Calculated properties

## 4H-CSi, oxygen–fluorine defect pair (Oᵢ–F_C), 4H host, defect with charge 0 and Cs point-group symmetry
r²SCAN results
average distance between the defect O and its 2 neighbouring Si atoms in a supercell of 96 lattice sites sampled at a single k-point: 1.637 Å
average distance between the defect F and its 2 neighbouring Si atoms in a supercell of 96 lattice sites sampled at a single k-point: 1.794 Å
net spin magnetic moment: 1 μ_B